Calculated properties

Compound	Space group	Case	Functional	Maximum atomic displacement in the host lattice [Å]
Hf10Ga6C	P-31m, trigonal	neutral Hf-site vacancy (V_Hf) (site 3 of 3), simulation box of 34 atoms	DFT-r2SCAN	0.289